Computed values

r²SCAN+D3(BJ) gives a free-standing 2D crystal of HfSn3S8 in P-3m1, #164 (3 layers) a valence band maximum below the vacuum level of 6.98 eV.